Calculated properties

Within RPBE ΔSCF on r²SCAN+rVV10 geometries, a Ti atom (in C6H18N3Ti; bonded to 3 N and H, and to 2 Si of the surface) of reacted TiCp(NMe2)3 (split into C6H18N3Ti (on Si and Ti) and C5H5 (on Ti)) on pristine (001) facet of C54-type TiSi₂ (areal coverage of 0.64 per square nanometer) (remark: not checked against measurements; the thin slab distorts; the surface is metastable, as it has a lower form; other products may be lower; less sure for a transition metal in a compound) is found to have a core-level Ti 2p3/2 binding-energy shift (relative to Ti bonded to 3 N and 5 C in gaseous TiCp(NMe2)3, after adding the adsorbate-free surface's work function) of -2.42 eV.
A surface Ti atom (bonded to H and 5 O; 1.0 Å below the adsorbate-free surface's top heavy atom) beside the adsorbed product of the step H2 → H* + H* (H2 dissociates at a bond to H) on clean rutile TiO₂(110) surface (areal coverage of 0.87 per square nanometer) was studied in HSE06 ΔSCF on r²SCAN+rVV10 geometries (remark: the product may have lower forms; less sure, as electrons probably drifted into a level that the hole pulls down; less sure for a transition metal in a compound), where its ΔE_B(Ti 2p3/2) relative to the substrate line equals -0.45 eV.